Calculated properties

[HSE06] (010)-oriented Cu2InPt3 surface (space group Cmmm), slab thickness = 18.1 Å: workfunction = 4.72 eV
[HSE12s+SOC] (110)-oriented AsBiGa2 surface (space group I-42d), slab thickness = 19.1 Å: VBM depth below vacuum = 4.42 eV